{"formula": "LiZn2AlSe4", "sg": "I-4", "xc": "DFT (PBEsol)", "Debye temperature ΘD from the average sound velocity [K]": 267.8}
{"formula": "MgZr₃N₄", "sg": "Pm3̄m", "xc": "DFT (r2SCAN)", "Debye temperature ΘD from the average sound velocity [K]": 760.3}
{"formula": "InNi2Al", "sg": "P4/mmm", "xc": "DFT (PBEsol)", "Debye temperature ΘD from the average sound velocity [K]": 384.8}
{"formula": "Sc₃Ru₂Zn₄", "sg": "C2/m", "xc": "DFT (r2SCAN)", "Debye temperature ΘD from the average sound velocity [K]": 306.4}
{"formula": "OsIn₂", "sg": "Fddd", "xc": "DFT (r2SCAN)", "Debye temperature ΘD from the average sound velocity [K]": 268.0}
{"formula": "Mo₃Pt₅", "sg": "Pbam", "xc": "SevenNet-0 (machine-learned potential)", "Debye temperature ΘD from the average sound velocity [K]": 253.1}
{"formula": "MgMnCoPt", "sg": "F4̄3m", "xc": "DFT (PBEsol)", "Debye temperature ΘD from the average sound velocity [K]": 363.7}
{"formula": "Au₂Ag₆As", "sg": "Immm", "xc": "DFT (r2SCAN)", "Debye temperature ΘD from the average sound velocity [K]": 185.9}